Simulation summary

PdCuSn [I4/mmm], neutral Cu-on-Sn antisite, 30-atom cell; SCAN; D(E) averaged from about 0.4 eV below to about 0.4 eV above E_F 0.389 states/eV per atom
Y8Si3PTe4 [R-3m, no. 166], substitutional Hf impurity at the Y site (next to 3 Si and 3 Te), 1 in 16; DFT-PBEsol; D(E) averaged from about 0.4 eV below to about 0.4 eV above E_F 0.263 states/eV per atom
HfNb2Mo3 [P4/mmm], Ta substituting for Nb, 1 in 8; r2SCAN+SOC; D(E) averaged from about 0.4 eV below to about 0.4 eV above E_F 1.014 states/eV per atom
Ga2Mg3Ba [P-1, no. 2], neutral Ba vacancy, 36-atom cell; AM05; D(E) averaged from about 0.4 eV below to about 0.4 eV above E_F 0.501 states/eV per atom
A15 V3Ge [Pm-3n, no. 223], substitutional La impurity at the vanadium site, 1 in 24; DFT-HSE06 (remark: doubtful: the cell isn't fully relaxed); D(E) averaged from about 0.4 eV below to about 0.4 eV above E_F 0.640 states/eV per atom
Al5Pt [I4/mcm, no. 140], substitutional Co impurity at the Pt site, 1 in 4; MS1 (remark: doubtful); D(E) averaged from about 0.4 eV below to about 0.4 eV above E_F 0.271 states/eV per atom
Ta4N5 [I4/m, no. 87], substitutional Ca impurity at the Ta site, 6.25% Ca; DFT-HSE06 (remark: doubtful: the cell isn't fully relaxed); D(E) averaged from about 0.4 eV below to about 0.4 eV above E_F 0.118 states/eV per atom
Sn3Ni12Sb [P4/mmm, no. 123]; DFT-PBEsol; D(E) averaged from about 0.4 eV below to about 0.4 eV above E_F 0.611 states/eV per atom; Hill shear modulus 90.44 GPa; modulus of elasticity (Hill average) 234.5 GPa; C11 288.1 GPa; C12 143.2 GPa; C13 144.5 GPa
AlIn4PSb4 [R3m, no. 160], neutral Sb vacancy (site 3 of 4), 30-atom cell; optPBE-vdW; D(E) averaged from about 0.4 eV below to about 0.4 eV above E_F 0.157 states/eV per atom
Mo2VNbB4 [Amm2, no. 38]; r2SCAN-L; D(E) averaged from about 0.4 eV below to about 0.4 eV above E_F 0.427 states/eV per atom
Al4MgCa [F-43m, no. 216], neutral antisite Mg on the Al sublattice, 48-atom cell; DFT-PBEsol; D(E) averaged from about 0.4 eV below to about 0.4 eV above E_F 0.522 states/eV per atom
AgCuFe2O4 [P-6m2], neutral Cu-on-Fe antisite, 32-atom cell; DFT-PBEsol (remark: doubtful: it relaxed to a cell whose proportions differ from the given one's by over 8%); D(E) averaged from about 0.4 eV below to about 0.4 eV above E_F 0.632 states/eV per atom; near-E_F spin polarization -76.75 %; total spin magnetic moment of the cell 8.929 Bohr magnetons; maximum local spin moment 1.118 Bohr magnetons